{"compound": "bilayer of α-In2Se3-type Ga2Se3 (fourfold side up) on α-In2Se3-type Ga2Se3 (fourfold side down) in AbBcA CaBbC stacking", "system": "site order: bottom to top, uppercase = anion", "method": "optB86b-vdW", "remark": "not checked against measurements; sensitive to the choice of valence shells", "energy relative to AbBcA BcAaB stacking [meV per unit cell]": 15.87, "spacing of the atomic planes bounding the van der Waals gap [Å]": 3.168}
{"compound": "a bilayer of α-In2Se3-type Ga2S3 (fourfold side up) on α-In2Se3-type Ga2S3 (fourfold side down) in AbBcA CaBbC stacking", "system": "sites lettered from the bottom, anions in capitals", "method": "r2SCAN+rVV10", "remark": "not checked against measurements", "energy relative to AbBcA BcAaB stacking [meV per unit cell]": 4.14, "spacing of the atomic planes bounding the van der Waals gap [Å]": 3.174, "rigid-layer shear mode frequency [1/cm]": 15.0, "rigid-layer breathing mode frequency [1/cm]": 29.1}
{"compound": "bilayer of α-In2Se3 (fourfold side up) on α-In2Se3 (fourfold side down) in AbBcA CaBbC stacking", "system": "site order: bottom to top, uppercase = anion", "method": "r2SCAN+rVV10", "remark": "not checked against measurements", "energy relative to AbBcA BcAaB stacking [meV per unit cell]": 5.73, "spacing of the atomic planes bounding the van der Waals gap [Å]": 3.113, "rigid-layer shear mode frequency [1/cm]": 11.6, "rigid-layer breathing mode frequency [1/cm]": 22.1}